Computed values

* ordered CdTe$_{0.75}$Se$_{0.25}$ (Cm): PBEsol mean distance from Se to its 4 nearest neighbours 2.679 Å, mean distance from Te to its 4 nearest neighbours 2.801 Å